Simulation summary

the gas-phase dissociation SnCl(OH)3⁺ → SnCl(OH)2 + OH⁺ by ωB97M-V//ωB97X-D3(BJ) (remark: not checked against measurements) => ΔE_diss(0 K) 5.90 eV
Ru (ruthenium metal) in P63/mmc, no. 194, (01-16)-oriented surface, unreconstructed (0001) vicinal by PBEsol (remark: not checked against measurements) => surface energy σ 3.41 J/m2
Si:Al (Fd-3m, [Al] = 3.9×10²⁰ cm⁻³, 0.781% of Si sites), neutral dopants in a periodic supercell, undoped r2SCAN lattice parameters, without SOC by HSE06 on r2SCAN geometries (remark: not checked against measurements) => number of mobile holes per impurity atom 1, calculated host Eg without dopants 1.143 eV
rearranged form of fluorinated β-Ga2O3(010), with terminal F and bridging F, after replacing 4.4 O per nm² by 2 F each, removal of one surface atom as GaF3(g), surface area of 1.37 nm² per cell by rev-vdW-DF2//r2SCAN+rVV10 (remark: not checked against measurements; a rebuilt layer, which a real surface needn't reach; an upper bound) => lowest removal energy found among the sites, with any ligands supplied by the surface 3.49 eV
gaseous TaFCl, name: chlorofluorotantalum by ωB97M-V//ωB97X-D3(BJ) (remark: a ground state's spin is unsure) => proportion of Ta 5d character in the vertically ionised molecular orbital 96 %, r.m.s. radius of the orbital that loses an electron on vertical ionisation 1.3 Å
Cu (copper) in Fm-3m, no. 225, pair of hydrogen and nitrogen interstitials, supercell with 108 lattice sites by RPBE on rescaled r2SCAN geometries (remark: not checked against measurements) => binding energy (most stable structure identified, positive for attraction and negative for repulsion) 0.006 eV
freestanding (011)-oriented antipolar Pbca HfO2 thin film with a thickness of 5 cation layers, indices based on a 10.0 × 5.2 × 5.0 Å unit cell, bare surfaces by r2SCAN+rVV10 (remark: not checked against measurements; it may have no barrier to the lower form; only metastable) => average bond length in cation layer 1 from the surface (averaged over both surfaces) 2.061 Å, average bond length in cation layer 2 from the surface (averaged over both surfaces) 2.134 Å, average bond length in cation layer 3 from the surface (averaged over both surfaces) 2.151 Å
a free-standing (100) film of 6 cation layers cut from body-centred tetragonal (P42/mnm) GaN, indexed on a 5.5 × 5.5 × 3.2 Å cell, 2×1 cell, with 2 H2O taken up on each face per 35 Å² cell by r2SCAN+rVV10 (remark: not checked against measurements; sensitive to the arrangement of H; the k-mesh can miss a band edge) => VBM depth below the mean vacuum level of the two faces 4.71 eV, electron affinity averaged over both surfaces 2.33 eV, calculated energy band gap (counting any surface states) 2.38 eV
LuIrSi in Pnma, r2SCAN structure, axes b < a < c by LAK + Boltzmann transport with a constant mean free path (remark: not checked against measurements) => three-axis-averaged transverse orbital Δρ/ρ(0) at Bℓ = 100 T nm (ℓ the mean free path) 0.62 %, three-axis-averaged transverse orbital Δρ/ρ(0) at Bℓ = 1000 T nm (ℓ the mean free path) 29 %, orbital LMR at B × MFP = 100 T nm (mean of three axes) 0.32 %, orbital LMR at B × MFP = 1000 T nm (mean of three axes) 9.7 %
amorphous In2O3, O atom (bonded to 3 In at 2.07 to 2.14 Å), defect-free, quenched sample 1 by r2SCAN (remark: such values missed their lab check; a learned potential made the glass) => ¹⁷O quadrupole coupling C_Q (eQV_zz/h) -4.07 MHz, asymmetry parameter η of the electric field gradient tensor 0.89
alpha-cristobalite SiO2 (101) surface carrying 4.9 × 10¹⁴ single silanols/cm², band of the Si-O stretch of OH bonded to Hf and Si (mixed with the motion of the slab's own bonds; one mode per cell) at the reacting site after the step O-H* + HfBr4 → O-HfBr3* + HBr, in-plane cell area of 1.6 nm² by rev-vdW-DF2 (remark: not checked against measurements; the product may have lower forms; less sure, as it couples to atoms that were held) => IIR per cell (E ⊥ surface) 39 km/mol
Li2PdAl in F-43m, r2SCAN structure by HSE06 + Boltzmann transport with a constant mean free path (remark: the same calculation in r2SCAN missed its lab check; the mean Hall coefficient's sign depends on the scattering that is assumed) => ordinary low-field Hall coefficient RH at 295 K (negative for electrons) -0.042 ×10⁻¹⁰ m³/C